crystal, space group, case, theory, calculated VBM–CBM gap [eV]
Ti3Fe2Pd, -, "thin film exposing the (110) face, thickness ≈ 8 Å, indices referred to the ordered cell, Ru substituted for the outermost Fe", r2SCAN, 0.00
(110) Ti2Ag3 surface, "P4/nmm, #129", 4.7 Å thick, PBEsol, 0.00
AlSCl, "P3m1, #156", "nanosheet, 2-layer slab", HSE06+D3, 3.29
Sc5SiSeS3, "Cm, #8", -, HSE06, 0.00